{"compound": "Y2MgGe2", "space_group": "P4/mbm", "system": "r2SCAN structure", "method": "LAK", "average carrier speed at the Fermi level [×10⁵ m/s]": 5.42}
{"compound": "YNi12B6", "space_group": "R-3m", "system": "r2SCAN structure", "method": "DFT-PBEsol", "average carrier speed at the Fermi level [×10⁵ m/s]": 3.02}
{"compound": "Bi5Cu4S10", "space_group": "#12", "system": "crystal structure from r²SCAN, cell edges b, c, a in order of increasing length", "method": "LAK", "average carrier speed at the Fermi level [×10⁵ m/s]": 2.32}
{"compound": "Mo3Pd2N", "space_group": "P4132", "system": "r2SCAN structure", "method": "hybrid DFT (HSE06)", "average carrier speed at the Fermi level [×10⁵ m/s]": 2.87}